DFT results

Ga4NAs3 in Cm by r2SCAN meta-GGA => avg. NN distance (Ga) 2.127 Å